{"formula": "monoclinic Au1 Ca7 Mg4 O12(111) surface", "sg": "Cm, #8", "xc": "r2SCAN", "E_surf [J/m^2]": 0.73}
{"formula": "monoclinic Al1 Mg1 O4 Sc1(001) surface", "sg": "P2/m, #10", "xc": "r2SCAN", "E_surf [J/m^2]": 0.61}
{"formula": "Ti2BN", "sg": "Cmcm", "case": "(010) surface", "xc": "r2SCAN", "E_surf [J/m^2]": 2.01}
{"formula": "triclinic Al2 Pd13(221) surface", "sg": "P-1, #2", "xc": "PBEsol", "E_surf [J/m^2]": 1.65}
{"formula": "monoclinic Nb2 S1 Se2(10-1) surface", "sg": "P2_1/m, #11", "xc": "r2SCAN+rVV10", "E_surf [J/m^2]": 0.32}
{"formula": "monoclinic Al9 N9 Sr19(100) surface", "sg": "C2/m, #12", "xc": "r2SCAN+rVV10", "E_surf [J/m^2]": 0.74}
{"formula": "zinc blende CaS(211) surface", "xc": "r2SCAN", "E_surf [J/m^2]": 0.70}
{"formula": "orthorhombic Ca1 Ga1 Sm1(201) surface", "sg": "Pnma, #62", "xc": "r2SCAN", "E_surf [J/m^2]": 0.95}
{"formula": "orthorhombic Cu4 Ga4 Sc3(015) surface", "sg": "Immm, #71", "xc": "r2SCAN", "E_surf [J/m^2]": 1.39}
{"formula": "monoclinic B1 Pd5(110) surface", "sg": "P2_1/c, #14", "xc": "r2SCAN", "E_surf [J/m^2]": 1.59}
{"formula": "monoclinic Cd7 Sb16 Zr1(11-1) surface", "sg": "C2, #5", "xc": "r2SCAN", "remark": "perhaps lowered by a distortion", "E_surf [J/m^2]": 0.32}
{"formula": "orthorhombic In2 O5 Sn1(011) surface", "sg": "Pnma, #62", "xc": "r2SCAN", "E_surf [J/m^2]": 1.19}
{"formula": "triclinic N3 Sr1 W1(001) surface", "sg": "P1, #1", "xc": "r2SCAN", "remark": "may be polar", "E_surf [J/m^2]": 1.16}
{"formula": "orthorhombic Cd3 Mg1 S4(010) surface", "sg": "Pmn2_1, #31", "xc": "r2SCAN", "E_surf [J/m^2]": 0.45}
{"formula": "CeRh2Au", "sg": "Fm-3m", "case": "(210) surface", "xc": "r2SCAN", "E_surf [J/m^2]": 1.02}
{"formula": "orthorhombic Ge1 Rh1 Ti1(110) surface", "sg": "Ima2, #46", "xc": "r2SCAN", "E_surf [J/m^2]": 1.83}